First-principles data

The band of the O-H stretch of hydrogen-bonded OH bonded to Si (one mode per cell) at the reacting site after the step O-H* + SiMe3Cl → O-SiMe2Cl* + CH4 on amorphous SiO$_{2}$ surface model (OH coverage = 4.1 nm⁻²) (A$_{cell}$ = 1.5 nm²) was studied in GGA-PBEsol (remark: such values missed their lab check in r2SCAN+rVV10; one small patch, and a learned potential made the glass; the product may have lower forms), where its harmonic wavenumber equals 3356 cm-1.